Compound & System & Method & Remark & Result \\
\hline
melt-quenched amorphous Te-Si-Ge (30 at.% Si and 12 at.% Ge, balance Te) & - & r2SCAN+rVV10 & a learned potential made the glass & material density 4.50 g/cm3 \\
melt-quenched amorphous tin zinc indium gallium oxide (Sn₀.₅₁Zn₀.₁₈In₀.₁₇Ga₀.₁₄O₁.₆₆₅) & - & r2SCAN+rVV10 & a learned potential made the glass; this method failed its lab check; its conductivities tend to be low & Allen–Feldman (AF) thermal conductivity at T = 300 K 0.813 W/(m·K); coefficient of thermal diffusivity at 300 K 0.322 mm²/s \\
melt-quenched amorphous Nb₂O₅ & H-for-O substitution (H(O)), averaged over sites & HSE06 & this method failed its lab check; a learned potential made the glass & E(+/0) - E_VBM 3.88 eV; E_CBM - E(+/0) 0.43 eV; E(0/−) - E_VBM 3.85 eV; E_CBM - E(0/−) 0.46 eV \\
amorphous As5Se70Te25 & - & r2SCAN+rVV10 & a learned potential made the glass; this method failed its lab check; its conductivities tend to be low & Allen–Feldman (AF) thermal conductivity at T = 300 K 0.127 W/(m·K); coefficient of thermal diffusivity at 300 K 0.103 mm²/s \\
melt-quenched amorphous Zr₅WN₄ & - & r²SCAN & a learned potential made the glass; some cells are partly ordered & material density 7.65 g/cm3 \\
melt-quenched amorphous zinc silicon indium gallium oxide (Zn₀.₅₆Si₀.₂₄In₀.₁₂Ga₀.₀₈O₁.₃₄) & - & r2SCAN+rVV10 & a learned potential made the glass; this method failed its lab check; its conductivities tend to be low & AF thermal conductivity at 600 K 0.746 W/(m·K) \\
melt-quenched amorphous titanium zinc tantalum oxide (Ti₀.₇₆Zn₀.₁₇Ta₀.₀₇O₁.₈₆₅) & - & r2SCAN+rVV10 & a learned potential made the glass & harmonic vibrational heat capacity per unit mass at 100 K 0.221 J/g·K; harmonic vibrational heat capacity per unit mass at 150 K 0.350 J/g·K; harmonic vibrational heat capacity per unit mass at 200 K 0.453 J/g·K; harmonic vibrational heat capacity per unit mass at 250 K 0.530 J/g·K; harmonic vibrational heat capacity per unit mass at 300 K 0.587 J/g·K; harmonic vibrational heat capacity per unit mass at 400 K 0.660 J/g·K \\
amorphous Ge18Te58Se24 & - & r²SCAN & a learned potential made the glass & static dielectric constant 19.494 \\